Computed values

* Cu diffusion along the coincidence interface of Ru(0001) with bcc Ta(110), 6:5 surface cells in registry, relative rotation 19.5°, tantalum strained by 0.2% and -1.8%: RPBE (remark: the same calculation in r2SCAN missed its lab check; an idealized interface; metastable, as the host can rebuild around the defect) substitutional copper–ruthenium vacancy pair energy relative to the most stable copper state there 1.69 eV, Cu interstitial(cy) energy relative to the Cu ground-state configuration there 2.57 eV